First-principles data

The reaction Zr* + 4 F* + 2 NH3(g) → Zr vacancy + ZrF2(NH2)2(g) + 2 HF(g) at a top Zr atom (originally bonded to 6 F; already out on the surface, 6.4 Å from its lattice site) on fluorinated m-ZrO₂(1̄11) with 18.0 F/nm² (in a rebuilt form of the surface, 1.33 nm² cell) was studied in ωB97M-V//r2SCAN+rVV10 (remark: r2SCAN+rVV10 missed its lab check on which materials etch; the surface has many rebuilt forms, and lower ones may exist; the surface is metastable, as it has a lower form), where its overall ΔE per removed atom equals 5.00 eV.